r²SCAN+U run on Sr3MnNb2O9 (strontium manganese niobium oxide) (#164) finished: average atomic basin volume of strontium from Bader analysis = 16.8 Å^3, average atomic basin volume of manganese from Bader analysis = 8.8 Å^3, average atomic basin volume of niobium from Bader analysis = 8.7 Å^3, average atomic basin volume of oxygen from Bader analysis = 13.6 Å^3